DFT results

orthorhombic CoPd (Pmma), +3% biaxial (001) strain at constant perpendicular cell length
functional: PBEsol+DMFT
max. long-lived d moment (PM state): 1.800 μB
largest instantaneous d-shell magnetic moment: 1.956 μB